DFT results

[r2SCAN shifted to the HSE06 gap] Al2GaBiO6 [C2/c, monoclinic]: principal refractive index at 589 nm (10° from a) = 1.94, refractive index nb at 589 nm = 1.99, n(589 nm) at 16° from c = 2.03
[r2SCAN meta-GGA] Ir7Rh5 [C2/m, monoclinic]: average interband ε₂ between 800 and 2500 nm = 90
[r2SCAN+rVV10] Al2BaS4 [Cccm, orthorhombic]: me*[100] = 0.48 m_0, electron effective mass along [010] = 0.57 m_0, electron effective mass along [001] = 1.5 m_0
[r2SCAN meta-GGA] GaPtMg3 [P21/c, monoclinic]: E_form = -0.50 eV per atom
[r2SCAN meta-GGA] MgPdIn [Pnma]: hyperbolic bandwidth = 0.00 eV, average interband ε₂ between 800 and 2500 nm = 38
[r2SCAN meta-GGA] Li6H5F [C2/m, monoclinic]: average volume of lithium atoms by Bader partitioning = 3.3 Å3, average volume of hydrogen atoms by Bader partitioning = 12.6 Å3, average volume of fluorine atoms by Bader partitioning = 14.2 Å3
[r2SCAN meta-GGA] CsPd2F5 [Imma]: max. atomic-sphere spin moment ms = 1.35 μ_B, mean spin splitting ⟨ΔEs⟩ of the filled bands (topmost 1 eV) = 0.048 eV, avg. spin splitting (CBM to CBM + 1 eV) = 0.096 eV, energy of the most stable non-altermagnetic spin configuration with respect to the most stable altermagnetic one = 3.3 meV per magnetic atom
[r2SCAN with spin–orbit coupling] CsNa2LiF4 [Cmcm]: magnitude of the valence-band spin splitting = 0.00 meV, coefficient α of the SOC-induced valence-band spin splitting = 0.00 eV Å, CB spin splitting = 0.00 meV, spin-splitting coefficient α for conduction electrons = 0.00 eV Å